Hg₂ZnSnS₄ (P-42m)
functional: r2SCAN+rVV10
remark: doubtful: it includes the strain energy of another functional's geometry
ΔH_mix relative to SnHg₃S₄ (P-43m) and SnZn₃S₄ (P-43m): -7.295 meV per atom